Simulation summary

compound	method	remark	result
crystalline Mo3AlC4 on amorphous HfO2 with 4.5 O/nm² between them	r2SCAN meta-GGA	a learned potential made the glass; this method failed its lab check	effective metal work function 4.253 eV
IrW electrode on amorphous SiO2	r2SCAN meta-GGA	a learned potential made the glass	effective metal work function 4.350 eV; vacuum work function of the electrode cleaved from the insulator 4.678 eV; work of separation W_sep without relaxation 1.065 J/m2
crystalline Ta electrode on amorphous Al2O3, interfacial oxygen 2 nm⁻²	r2SCAN meta-GGA	a learned potential made the glass; this method failed its lab check	effective metal work function 4.085 eV
Tc3Pt on amorphous HfO2	r2SCAN meta-GGA	a learned potential made the glass; this method failed a lab check: effective work function on HfO₂	effective metal work function 4.315 eV
crystalline MoC on amorphous ZrO2 with 7 O/nm² between them	r2SCAN meta-GGA	a learned potential made the glass; this method failed its lab check	effective metal work function 4.621 eV
crystalline Zr3ScN4 electrode on amorphous ZrO2	r2SCAN meta-GGA	a learned potential made the glass; this method failed its lab check	effective metal work function 3.368 eV
Pt3Ag electrode on amorphous SiO2	r2SCAN meta-GGA	a learned potential made the glass	effective metal work function 4.425 eV; vacuum work function of the electrode cleaved from the insulator 4.367 eV; work of separation W_sep without relaxation 0.362 J/m2
largely disordered Sc on amorphous ZrO2 with 7 O/nm² between them	r2SCAN meta-GGA	a learned potential made the glass; this method failed its lab check	effective metal work function 3.288 eV
largely disordered LaRe electrode on amorphous HfO2, interfacial oxygen 2 nm⁻²	r2SCAN meta-GGA	a learned potential made the glass; this method failed its lab check	effective metal work function 3.351 eV
crystalline Cu3Ni electrode on amorphous HfO2, interfacial oxygen 2 nm⁻²	r2SCAN meta-GGA	a learned potential made the glass; this method failed its lab check	effective metal work function 5.131 eV
Re3W electrode on amorphous SiO2	r2SCAN meta-GGA	a learned potential made the glass	effective metal work function 4.168 eV; vacuum work function of the electrode cleaved from the insulator 4.405 eV
crystalline MoWC2 on amorphous HfO2 with 2 O/nm² between them	r2SCAN meta-GGA	a learned potential made the glass; this method failed its lab check	effective metal work function 4.984 eV
Ni3Zr electrode on amorphous HfO2	r2SCAN meta-GGA	a learned potential made the glass; this method failed a lab check: effective work function on HfO₂	effective metal work function 3.924 eV
crystalline W3Ru electrode on amorphous ZrO2, interfacial oxygen 2 nm⁻²	r2SCAN meta-GGA	a learned potential made the glass; this method failed its lab check	effective metal work function 4.211 eV
largely disordered CdTi electrode on amorphous HfO2, interfacial oxygen 7 nm⁻²	r2SCAN meta-GGA	a learned potential made the glass; this method failed its lab check	effective metal work function 4.005 eV
crystalline Nb3W electrode on amorphous HfO2, interfacial oxygen 2 nm⁻²	r2SCAN meta-GGA	a learned potential made the glass; this method failed its lab check	effective metal work function 3.841 eV